Calculated properties

| Compound | Symmetry | Theory | Result | experiment |
|---|---|---|---|---|
| MoNb | Pm-3m | PBE | C44 61.26 GPa; Poisson's ratio (Voigt–Reuss–Hill average) 0.335; aggregate compressional wave velocity V_P 5.902 km s⁻¹; transverse sound velocity v_t of the polycrystalline aggregate 2.943 km s⁻¹; Θ_D (elastic) 383.9 K | Nb0.5Mo0.5 (alloy, bcc, Im-3m): Debye temperature = 380 K (calorimetric) |
| rock-salt LuSe | Fm-3m | PBEsol | C44 7.41 GPa; Poisson's ratio (Voigt–Reuss–Hill average) 0.356 | - |
| Na3As-type tripotassium arsenide | - | PBE | C44 4.82 GPa; Poisson's ratio (Voigt–Reuss–Hill average) 0.302; aggregate compressional wave velocity V_P 3.172 km s⁻¹; transverse sound velocity v_t of the polycrystalline aggregate 1.688 km s⁻¹; Θ_D (elastic) 166.1 K | - |
| Mn5Nb5Si6 | P31m | PET-OMat-S (machine-learned potential) | C44 75.74 GPa | - |
| AuScP | P-62m | PET-OMat-S (machine-learned potential) | C44 39.80 GPa; Poisson's ratio (Voigt–Reuss–Hill average) 0.402; aggregate compressional wave velocity V_P 3.960 km s⁻¹; transverse sound velocity v_t of the polycrystalline aggregate 1.603 km s⁻¹; Θ_D (elastic) 208.5 K | - |
| NaNbO3 | R3c | PBE | C44 31.56 GPa; Poisson's ratio (Voigt–Reuss–Hill average) 0.318; aggregate compressional wave velocity V_P 5.959 km s⁻¹; transverse sound velocity v_t of the polycrystalline aggregate 3.079 km s⁻¹; Θ_D (elastic) 443.8 K | - |
| wolfram | - | PBE | C44 154.0 GPa; Poisson's ratio (Voigt–Reuss–Hill average) 0.283; aggregate compressional wave velocity V_P 5.225 km s⁻¹; transverse sound velocity v_t of the polycrystalline aggregate 2.873 km s⁻¹; Θ_D (elastic) 378.1 K | C44 = 160.83 GPa (cubic, single crystal, 297 K), Poisson's ratio = 0.28 (bulk), longitudinal speed of sound = 5.18 km/s (ultrasonic), transverse speed of sound = 2890 m/s (298 K, annealed), Debye temperature = 383 K (A2) |
| 4H-elemental silicon | P63/mmc | Tersoff (force field) | C44 45.39 GPa; Poisson's ratio (Voigt–Reuss–Hill average) 0.275; empirically estimated Vickers hardness 7.832 GPa; aggregate compressional wave velocity V_P 8.469 km s⁻¹; transverse sound velocity v_t of the polycrystalline aggregate 4.720 km s⁻¹; Θ_D (elastic) 576.1 K | Si (Fd-3m): microindentation hardness = 1100 kgf/mm² (293 K, as cast), longitudinal speed of sound = 8430 m/s, transverse speed of sound = 5.84 km/s (approximate), Debye temperature = 658 K (value at 0 K); Si (phase not stated): Poisson's ratio = 0.22 (isotropic average) |
| SnGeSSe3 | P3m1 | PBE+D3(BJ) | C44 10.21 GPa; Poisson's ratio (Voigt–Reuss–Hill average) 0.264 | - |
| Ge3SSe2 | P-3m1 | PBE | C44 61.63 GPa; Poisson's ratio (Voigt–Reuss–Hill average) 0.202; aggregate compressional wave velocity V_P 4.820 km s⁻¹; transverse sound velocity v_t of the polycrystalline aggregate 2.944 km s⁻¹; Θ_D (elastic) 346.6 K | - |
| Al4Ni4CoMn | P4mm | SevenNet-0 (machine-learned potential) | C44 68.98 GPa | - |
| Si3Ge3N8 | R3 | PET-MAD-S 1.6 (machine-learned potential) | C44 116.3 GPa; Poisson's ratio (Voigt–Reuss–Hill average) 0.269; empirically estimated Vickers hardness 20.15 GPa; aggregate compressional wave velocity V_P 9.427 km s⁻¹; transverse sound velocity v_t of the polycrystalline aggregate 5.303 km s⁻¹; Θ_D (elastic) 805.9 K | - |